transition-state theory on rev-vdW-DF2//r²SCAN+rVV10 (no better than guessing on published processes) predicts that the initial uptake of (tert-butyl)phosphine with no inhibitor on H-terminated Si(100)-(2×1) (one H per dimer atom) vs. a-SiO2 (4.1 OH/nm²) (precursor pressure at the surface 10 Pa) (remark: this method missed its lab check on sticking probabilities; first steps on ideal surfaces, not a film's selectivity; one patch of a glass that a learned potential made; the limits are for a further step that takes 1 s or no time; the slab has a lower form; this approach missed its lab check on selectivity; uptake on SiO2 may be too low) has a lower bound for the base-10 logarithm of the ratio of uptake rates on H-passivated Si versus SiO2 at 400 °C of 4.0, a lower bound for the base-10 logarithm of the ratio of uptake rates on H-passivated Si versus SiO2 at 500 °C of 2.5, a lower bound for the base-10 logarithm of the ratio of uptake rates on H-passivated Si versus SiO2 at 600 °C of 2.3, a log₁₀ of the H-terminated Si to SiO2 uptake-rate ratio at 400 °C (upper limit) of 9.4, a log₁₀ of the H-terminated Si to SiO2 uptake-rate ratio at 500 °C (upper limit) of 8.4 and a log₁₀ of the H-terminated Si to SiO2 uptake-rate ratio at 600 °C (upper limit) of 7.5.